According to HSE06 ΔSCF, an O atom (bonded to 1 Ga at 1.96 Å, 1 Hf at 2.02 Å and 2 Zn at 2.11 to 2.14 Å; 5.0 Å from the defect's centre; 0.3 Å into the amorphous InGa3Zn2O8 from the interface) at an O vacancy (charge +2; 1.1 Å into the amorphous HfO2 from the interface) in a stack of amorphous HfO2/amorphous InGa3Zn2O8 heterostructure (remark: atoms' shifts narrowly missed their lab check; one small model of the interface; includes a wider rearrangement of the stack) has a ΔEB(O 1s) relative to the same atom in the defect-free system of 1.65 eV.
According to ωB97M-V/SMD//B3LYP-D4, the splitting of InCl2(H2O)-OIn(OH)2(H2O) (In2O3 model cluster) at the In–O bond by H2O2 (its O–O bond remaining unbroken) under aqueous conditions (3 further explicit waters, etchant at 1 mol/L, a path on which the metal first binds the new group) (remark: this method missed its lab check; the change with temperature is unreliable; the metal has fewer neighbors than in many solids, so may react far more easily than its film; the metal may hold too few waters; ωB97M-V's barriers on metals are below measured ones; forms with a further bridge, which can be much lower, were left out) has a Gibbs free energy of activation ΔG‡ at 80 °C for the greatest climb from the reactants or any previously reached minimum of 38.9 kJ/mol and a log10 k (Eyring, per bond, k in s⁻¹, 80 °C, 1 M etchant) of 7.1.